According to phonons at Γ and the response to a field (r2SCAN+rVV10), CuNa3Te2 (space group Pnma) has an εs (AMSET input) of 9.4 and an effective POP energy of 21 meV. At the phonons at Γ and the response to a field (r2SCAN) level, HgBeSe2 (space group I-42d) (temperature: 600, bands: hse06, carriers: holes, doping: 19) shows an εs (AMSET input) of 15.5 and an effective POP energy of 16 meV. At the phonons at Γ and the response to a field (r2SCAN+rVV10) level, In4Se3 (space group Pnnm) (temperature: 600, bands: hse06, carriers: electrons, doping: 19) shows an εs (AMSET input) of 27.3 and an effective POP energy of 15 meV. According to phonons at Γ and the response to a field (r2SCAN), ordered CuIn0.5Ga0.5Se0.5S1.5 (space group P1) has an εs (AMSET input) of 11.1 and an effective POP energy of 33 meV. At the phonons at Γ and the response to a field (r2SCAN+rVV10) level, ordered Cd0.5Zn0.5Te0.25Se0.75 (space group C2) shows an εs (AMSET input) of 10.1 and an effective POP energy of 26 meV. According to phonons at Γ and the response to a field (r2SCAN+rVV10), CdSe3Zn2 (space group Cc) has an εs (AMSET input) of 9.6 and an effective POP energy of 28 meV. At the phonons at Γ and the response to a field (r2SCAN+rVV10) level, SrTe2 (space group I4/mcm) shows an εs (AMSET input) of 12.0 and an effective POP energy of 18 meV. At the phonons at Γ and the response to a field (r2SCAN) level, ordered Mg0.5Cd0.5SiP2 (space group I-4) shows an εs (AMSET input) of 11.0 and an effective POP energy of 46 meV.